First-principles data

| formula | symmetry | case | theory | remark | result |
|---|---|---|---|---|---|
| dissociative ionization of gaseous SiFClBrI into SiFClI + Br⁺ + 2 e⁻ by electron impact | - | - | r²SCAN-D4//ωB97X-D3(BJ) | not checked against measurements | thermochemical reaction threshold ΔE(0 K) 15.63 eV |
| gas-phase cleavage of the parent ion GeFI2⁺ into the fragment ion GeFI⁺ and atomic I | - | - | ωB97M-V//ωB97X-D3(BJ) | not checked against measurements | dissociation energy D_0 1.87 eV |
| reaction cod* → cyclo[CCH2CH2CHCHCH2CH2CH]* + H* on Ru(0001) | - | cod: 1,5-cyclooctadiene | harmonic transition-state theory on rev-vdW-DF2 | this method missed its lab check on barriers | log₁₀ of the forward rate constant kf (s⁻¹) at 200 °C 12.5; log₁₀ of the forward rate constant kf (s⁻¹) at 300 °C 12.6; log₁₀ of the forward rate constant kf (s⁻¹) at 400 °C 12.7; log10 of the reverse reaction rate per site in s⁻¹ at unit coverages and 300 °C 7.9; log10 of the reactive sticking coefficient at 300 °C 0.0 |
| Ti-alloyed polar Pca2₁ ZrO2 with Ti on 6.25% of cation sites | - | (111) film, +1% biaxial strain, one Zr30Ti2O64 SQS | r²SCAN+rVV10 | - | mean Bader charge on Ti atoms 2.35 e; mean Bader charge on Zr atoms 2.69 e; mean Bader charge on O atoms -1.33 e |
| nickel cluster containing 4 atoms on alpha-cristobalite SiO2(101), single silanol density 4.9 per nm² | - | non-reacted adsorption configuration | r²SCAN+rVV10 | this method missed its lab check; may include a change of the surface itself; rests on an intact structure that is metastable against reacting with the surface; the flat form isn't level | energy of the heaped or upright form less the flat-lying form -0.29 eV |
| baddeleyite-type hafnium(IV) oxide | - | F_O–H_i complex, charge -1, spin 1/2, on the O site with 3 Hf at a mean 2.08 Å, about C1 symmetry, nucleus: Hf with 7 O at 2.07 to 2.30 Å, 3.25 Å from the atom with the most spin | PBEsol on HSE06 geometries | this charge is never the stable one | integrated spin magnetization in the atom's Voronoi volume 0.175 electrons |
| the reaction C2H5* → CH3* + CH2* on Sc/Si-terminated ScSi(010) (axes c < a < b) | - | - | harmonic transition-state theory on r²SCAN+rVV10//rev-vdW-DF2 | the same calculation in rev-vdW-DF2 missed its lab check on barriers; the program warned about an electronic state | log10 of the reverse reaction rate per site in s⁻¹ at unit coverages and 300 °C -1.3 |
| a 4-atom Mo cluster on bare Si(100), with buckled dimers (p(2×2)) | - | lowest heaped or upright form | r²SCAN+rVV10 | an atom lies within the surface | smallest Mo-Mo separation within the cluster 2.33 Å; minimum distance to surface Si atoms 2.45 Å; net Bader charge of the cluster 1.29 e; total Hirshfeld spin moment of the cluster 0.7 μB; energy to detach the cluster from the support with its shape held frozen (positive if bound) 13.01 eV |
| gas-phase reaction TeH(NEt2) → TeH(NHEt) + C2H4 | - | - | r²SCAN-D4//PBE0-D3(BJ) | not checked against measurements | enthalpy of activation, ΔH‡, at T = 298 K for one step 229.9 kJ mol⁻¹ |
| amorphous Si3N4 with 4.3 NH2 and 4.3 NH per nm² | - | reaction N-H* + ZrCl4 → N-ZrCl3* + HCl, 1.16 nm² cell, gas at 10 Pa | transition-state theory on HSE06-D3(BJ)//r²SCAN+rVV10 | r2SCAN+rVV10 missed its lab check on sticking probabilities; an unconfirmed saddle; its edge-sharing tetrahedra may be unusually reactive; one patch of a glass that a learned potential made; the slab has a lower form; with estimated vibrations | Arrhenius activation energy for reaction from the adsorbed state (250 °C) 1.09 eV; log10[k(250 °C)/s⁻¹] for the adsorbed precursor state reacting 2.2; log10 of the reverse rate constant in s⁻¹ at 250 °C 10.6; log10 of the probability of reaction per gas-surface collision at 250 °C 0.0 |
| an extra Al atom in amorphous SiOₓ with x = 1.75 | - | charge +1, mean over cells | r2SCAN | the glass is a bond-switching model | net spin moment at the transition state of migration 0 μB; minimum Al–neighbour separation at the saddle point of the migration path 1.99 Å; glass strain energy at the top of the migration barrier 1.56 eV |
| gas-phase dissociative electron attachment e⁻ + PH2(NEtMe) → PH2 + NEtMe⁻ | - | - | B2GP-PLYP-D3(BJ)//ωB97X-D3(BJ) | not checked against measurements | thermochemical reaction threshold ΔE(0 K) 2.16 eV |
| unmodified copper (111) | - | ordered monolayer of the sulfonic acid C18H38O3S (R-SO3H → RSO3* + ½ H2, R = octadecyl), 5.21 molecules/nm², 2 per cell | rev-vdW-DF2 | this kind of calculation missed its lab check; such tilts were far too large | mean chain tilt from the substrate normal 29 degrees |
| Hf2Be17 | R-3m | r2SCAN structure | r²SCAN+SOC | - | ⟨vF⟩ 6.58 ×10⁵ m/s |
| aqueous cleavage of the B-O bond of [B(OH)3-OH]⁻ by H2O2 (keeping its O-O bond) | - | dissociative mechanism, 3 additional explicit waters, etchant concentration 1 mol/L | ωB97M-V/C-PCM//B3LYP-D4 | this method missed its lab check; the change with temperature is unreliable | lg(k/s⁻¹) per bond from Eyring theory at 80 °C and c(etchant) = 1 mol/L 6.2 |
| amorphous In-Ga-Zn oxide (In:Ga:Zn = 3:1:1) | - | O atom (bonded to 2 In and 1 Zn at 1.91 to 2.11 Å), defect-free, quenched sample 1 | r²SCAN with semicore states | such values missed their lab check; a learned potential made the glass | C_Q(¹⁷O) 4.99 MHz |
| niobium disilicide (NbSi2) | P6222, no. 180 | V_Nb defect | RPBE + dilute-defect thermodynamics | the same calculation in r2SCAN missed its lab check on diffusion in compounds | E_f^eff (300 °C, stoichiometric) 2.21 eV; effective defect formation energy E_f,eff from the local Arrhenius slope of concentration at 300 °C, off-stoichiometric with 0.2 at.% excess Nb 4.38 eV; effective defect formation energy E_f,eff from the local Arrhenius slope of concentration at 300 °C, off-stoichiometric with 0.2 at.% excess Si 0.15 eV |
| wurtzite Al0.67Sc0.33N with B on 8.33% of the cation sites | - | (0001) film at +2% biaxial strain, one quasi-random Al28Sc16B4N48 cell | LDA | not checked against measurements | lattice parameter a 3.294 Å; c-axis lattice constant 4.680 Å |
| amorphous 5:1:3 indium-gallium-zinc oxide | - | O atom (neighbours Ga at 1.82 Å (which has 4 O), Ga at 1.87 Å (3 O), Zn at 2.04 Å (5 O); 3.13 Å from the defect) at an O vacancy (charge 0; the missing O was bonded to 1 Ga and 2 Zn; nearest metals Ga at 1.6 Å, Zn at 1.7 Å, Zn at 1.8 Å, In at 3.0 Å and Ga at 3.4 Å) | r2SCAN | such values missed their lab check; a learned potential made the glass | C_Q(¹⁷O) 5.70 MHz; η (EFG) 0.21 |
| reactant complex of the gas-phase oxidative addition Rh(acac)(CO) + H2O → RhH(acac)(OH)(CO) | - | singlet; acac: acetylacetonate | ωB97X-D3(BJ) | - | length of the O–H bond that is cleaved in the reaction 0.97 Å; Mayer bond order of the O–H bond broken in the reaction 0.95; Rh–O separation for the bond created by the reaction 2.14 Å; MBO of the Rh–O bond that forms in the reaction 0.40; Rh–H separation for the bond created by the reaction 2.46 Å; MBO of the Rh–H bond that forms in the reaction 0.00 |
| electron-impact fragmentation of Mo(CO)2(N2) gas into the anion Mo(CO)2⁻ and the cation N2⁺ | - | - | CCSD(T)//ωB97X-D3(BJ) | not checked against measurements; some of this molecule's thresholds have a large triples correction | thermochemical reaction threshold ΔE(0 K) 15.34 eV |
| the aqueous reaction NH3 + Mo(O)2(OH)(OMo(O)2(OH)) → Mo(O)2(OH)(NH2) + Mo(O)2(OH)2 | - | undissociated molecules at 1 mol/L in pure water, no explicit solvent | ωB97M-V/C-PCM//B3LYP-D4 | checked against only a few measurements | free-energy change ΔG from reactants to products at 25 °C 2.7 kJ mol⁻¹ |
| alpha-aluminum(III) oxide | R-3c, no. 167 | Ga_Al–H_i complex, charge -1, atom: Ga with 1 H at 1.58 Å and 6 O at 1.95 to 2.22 Å, part of the defect | r2SCAN | - | QTAIM atomic charge of Ga in the ground state 1.86 e |
| decomposition of surface-bound HCOOH to surface-bound CHOH and O on Mo(110) with 5.3 coadsorbed Br atoms per nm² | - | in-plane cell area 1.12 nm² | harmonic transition-state theory on r²SCAN+rVV10//rev-vdW-DF2 | the same calculation in rev-vdW-DF2 missed its lab check on clean surfaces' barriers; the layer rearranges into a higher form than its reference, and a lower one may exist; an adsorbed state may be short-lived; the barrier may be too high, as the path starts above the reactants' lowest state | log10 of the reverse reaction rate per site in s⁻¹ at unit coverages and 300 °C 0.1 |